{"compound": "skutterudite LaOs₄P₁₂", "system": "geometry optimized at the r²SCAN level", "method": "r2SCAN with spin–orbit coupling", "mean Fermi velocity [×10⁵ m/s]": 2.39}
{"compound": "ScAl7N8", "space_group": "Cm", "system": "interstitial Cr, an ordered alloy", "method": "r2SCAN", "remark": "a lower state may be missing", "local moment on the Cr atom (charge +4, in its PAW sphere) [μB]": 1.78, "local moment on the Cr atom (charge +3, in its PAW sphere) [μB]": 2.43, "local moment on the Cr atom (charge +2, in its PAW sphere) [μB]": 1.61, "local moment on the Cr atom (charge +1, in its PAW sphere) [μB]": 0.82, "local moment on the Cr atom (charge -1, in its PAW sphere) [μB]": 2.26}
{"compound": "adsorbed SiClN(CH₃)₂ on Ni–Si-terminated NiSi(010) (lattice constants ordered b < a < c)", "method": "r2SCAN+rVV10//rev-vdW-DF2", "remark": "the same calculation in rev-vdW-DF2 missed its lab check", "formation energy (against CH4(g), NH3(g), SiH4(g), HCl(g) and H2(g)) [eV]": -1.37}
{"compound": "wurtzite AlN with Ga on 16.7% of the cation sites", "system": "stress-free, one quasi-random Al40Ga8N48 cell, single domain", "method": "r2SCAN+rVV10", "remark": "this method missed its lab check", "piezoelectric constant d33 [pm/V]": 4.4, "piezoelectric constant d31 [pm/V]": -1.9, "piezoelectric constant d15 [pm/V]": -2.8, "piezoelectric constant d33,f of a clamped film (along c) [pm/V]": 3.39}
{"compound": "amorphous WO₃ slab with a surface OH density of 4.1 per nm², modeling the native oxide on tungsten", "system": "bis(ethylcyclopentadienyl)ruthenium adsorbed on a full inhibitor layer of (dimethylamino)trimethylsilane (bound by SiMe3(NMe2) + H* → SiC3H9* + C2H7N; 2.7 per nm²), less one molecule per cell,, slab cell with a surface area of 1.46 nm²", "method": "HSE06-D3(BJ)//r2SCAN+rVV10", "remark": "not checked against measurements; one patch of a glass that a learned potential made", "molecular adsorption energy (negative if bound) [eV]": -1.02}
{"compound": "gas-phase dissociation ZnEt(NH2) → ZnEt + NH2", "method": "B2GP-PLYP-D3(BJ)//ωB97X-D3(BJ)", "remark": "not checked against measurements", "bond dissociation energy at 0 K [eV]": 3.53}
{"compound": "Al(C₂H₅)₃* → Al(C₂H₅)₂* + C₂H₅* on Al-terminated γ-TiAl(110)", "method": "harmonic transition-state theory on r2SCAN+rVV10//rev-vdW-DF2", "remark": "the same calculation in rev-vdW-DF2 missed its lab check on barriers; it probably has a faster way to split; the slab's lower magnetic state isn't used; a reactant or product has no intact minimum", "log10 of the forward rate constant in s⁻¹ (200 °C)": 12.5, "log10 of the forward rate constant in s⁻¹ (300 °C)": 12.5, "log10 of the forward rate constant in s⁻¹ (400 °C)": 12.6, "log10 of the reaction probability per collision from the gas (300 °C)": 0.0}
{"compound": "H atom transfer from adsorbed CH₃CH(CH₃)CH₃ to the Al-terminated Al₃Ta(110) surface, leaving CH₃CH(CH₂)CH₃*", "method": "RPBE//rev-vdW-DF2", "remark": "the reactant is unbound in this method, so this means little", "activation barrier from the adsorbed reactant [eV]": 1.82}
{"compound": "the aqueous equilibrium [Ga(H2O)6]³⁺ + C2H4NO2⁻ ⇌ [Ga(C2H4NO2)(H2O)4]²⁺ + 2 H2O", "system": "ligand, in any protonation state: acetohydroxamate", "method": "r2SCAN-D4/SMD//B3LYP-D4 with no outer waters", "remark": "the same calculation in ωB97M-V/SMD missed its lab check; the method's mean absolute error on like measurements is 8.8 log units", "log10 of the binding constant at 25 °C": 26.6}
{"compound": "wurtzite AlN with Mg on 8.33% of the cation sites and Ta on 4.17% of the cation sites", "system": "stress-free, one quasi-random Al42Mg4Ta2N48 cell", "method": "r2SCAN+rVV10", "mean Bader charge of Al [e]": 2.50, "mean Bader charge of Mg [e]": 1.70, "mean Bader charge of Ta [e]": 2.51, "mean Bader charge of N [e]": -2.43}
{"compound": "HfZrO4", "space_group": "Pc", "system": "vacancy of O, polar orthorhombic phase, Hf and Zr in alternate (001) planes, charge +1, spin 1/2, on the O site with 1 Hf and 2 Zr at a mean 2.11 Å, about C1 symmetry, nucleus: O with 2 Zr at 2.06 to 2.13 Å and 1 Hf at 2.15 Å, 2.13 Å from the atom with the most spin", "method": "HSE06", "net p spin on the atom (in its PAW sphere) [electrons]": 0.013}
{"compound": "amorphous In-Ga-O with In:Ga = 2:1", "system": "In atom (with a share of the trapped electrons; neighbours O at 2.12, 2.18, 2.34 and 2.49 Å; nearest metal In at 2.79 Å; 3.41 Å from the defect) at interstitial H (charge -1; as a hydroxyl; nearest metals Ga at 2.4 Å, In at 2.4 Å, Ga at 2.4 Å, In at 2.7 Å and Ga at 2.7 Å)", "method": "r2SCAN", "remark": "such values missed their lab check, which had only other elements; a learned potential made the glass; the structure isn't a minimum in HSE06; metals trap two of the electrons, and in HSE06 such forms are almost never as stable as charge +1", "quadrupole coupling C_Q of ¹¹⁵In [MHz]": -461, "field-gradient asymmetry η": 0.10}
{"compound": "hexagonal wurtzite AlN(0001) slab between the Ti-terminated (111) surfaces of two TiN electrodes shorted together", "system": "6 cation planes thick, rock-salt TiN strained to fit the film, abrupt single-domain model, at the interface that the polarization points toward", "method": "r2SCAN+rVV10", "remark": "not checked against measurements; the film reconstructed here", "areal density of contacts from the film's Al to the electrode's Ti [per nm²]": 36.0, "shortest length of contacts from the film's Al to the electrode's Ti [Å]": 2.88, "mean length of contacts from the film's Al to the electrode's Ti [Å]": 2.88}
{"compound": "gas-phase dissociative electron attachment e⁻ + GeH2(NMe3) → GeH(NMe3) + H⁻", "method": "CCSD(T)//ωB97X-D3(BJ)", "remark": "not checked against measurements", "thermochemical threshold energy at 0 K [eV]": 2.33}
{"compound": "sinoite (Si₂ON₂)", "system": "point defect K_Si, atoms exchanged with reservoirs of the pure elements", "method": "HSE06", "remark": "not checked against measurements", "formation energy with Fermi level in mid gap [eV]": 8.89, "most stable charge with Fermi level in mid gap [e]": -2, "formation energy with Fermi level at valence band top (charge +2) [eV]": 8.47, "formation energy with Fermi level at valence band top (charge +1) [eV]": 9.40, "formation energy with Fermi level at valence band top (charge -1) [eV]": 12.82, "formation energy with Fermi level at valence band top (charge -2) [eV]": 15.49}
{"compound": "zinc-blende GeSi", "space_group": "F-43m", "system": "Ba on Si's site", "method": "r2SCAN with HSE06 band edges", "remark": "a further charge may be stable", "highest stable charge [e]": 0.00}